Calculated properties

Task: estimate the r2SCAN molecular dynamics result for one impact of a neutral 50 eV Kr atom on clean (100) surface of silicon with buckled dimers in a p(2×2) arrangement (normal incidence, impact parameters 1.79 Å to top-layer Si and 0.84 Å to Si at depth 1.4 Å, slab at 0 K, depth measured from the topmost host atom, positive inward) (remark: one trajectory, not a mean).
Answer: change in potential energy ΔU at t = 1.2 fs 0.00 eV, change in potential energy ΔU at t = 7.3 fs 0.12 eV, change in potential energy ΔU at t = 13.3 fs 0.64 eV, change in potential energy ΔU at t = 19.5 fs 2.08 eV, change in potential energy ΔU at t = 25.7 fs 5.00 eV and change in potential energy ΔU at t = 32.3 fs 9.23 eV